DFT results

When a sheet of SnBiSbTe4 (space group R3m) (2 layers) is calculated with rev-vdW-DF2 (remark: doubtful), the CBM depth below vacuum is 4.53 eV.